First-principles data

We ran DFT (LDA) on Ca5Hf4O13 in the Ruddlesden-Popper structure (zero stress, Cmc2_1, axes of the ideal Ruddlesden-Popper cell with a ≤ b, single-domain, 0 K, clamped strain) (remark: not checked against measurements) and found that its effective dielectric constant along the c axis over a ±1 MV/cm field range is 24.7, its P_c(E_c = 1 MV/cm) − P_c(0) for a field along c is 2.10 μC cm⁻² and its stored energy density at 1 MV/cm along the c axis is 1.05 J/cm³. When interstitial H near the interface of h-BN on monolayer WSe2 (0.5 Å into the monolayer WSe2 from interface 2, bonded to 1 N at charge +1, bonded to 1 B at charge -1) is calculated with r2SCAN+rVV10 (remark: one site in one model; includes a wider rearrangement of the stack; not converged with the cell's size; the same calculation in HSE06 missed its lab check), the E_t − E_V (+1/-1, ML WSe2) is 1.07 eV. We ran PBEsol on HSE06 geometries on As on Ga's site with added H (charge +1; 8.8 Å into the In0.5Ga0.5As from the interface; nearest its centre are As at 1.0 Å, H at 1.0 Å and As at 2.5 Å) in a stack of Al2O3/In0.5Ga0.5As(001) stack (As-terminated substrate) (remark: atoms' shifts narrowly missed their lab check; one small model of the interface; the alloy is an ordered stand-in) and found that its initial-state As 3d binding energy shift due to the defect, for a single atom 2.5 Å from the defect centre is -0.08 eV, its mean defect-induced chemical shift of the arsenic 3d binding energy (initial state, 2 atoms at 2.9 Å from the defect centre) is 0.58 eV, its initial-state As 3d binding energy shift due to the defect, for a single atom 3.1 Å from the defect centre is 0.52 eV, its initial-state In 3d binding energy shift due to the defect, for a single atom 3.7 Å from the defect centre is 0.15 eV, its initial-state In 3d binding energy shift due to the defect, for a single atom 3.8 Å from the defect centre is 0.16 eV and its initial-state Ga 2p binding energy shift due to the defect, for a single atom 3.8 Å from the defect centre is 0.13 eV. When GaAlAs2 (P-4m2) doped with silicon to 6.8×10²⁰ cm⁻³ (6.25% of the aluminum sites) (periodically doped ordered alloy, neutral impurities, r2SCAN cell parameters from before doping, excluding SOC) is calculated with HSE06 on r2SCAN geometries (remark: not checked against measurements), the Fermi level relative to the conduction band minimum in the rigid-band model of the undoped host with the same number of electrons is 0.400 eV and the DOS at the Fermi level in the rigid-band approximation (undoped host, same electron density) is 4.9e+21 per eV per cm³.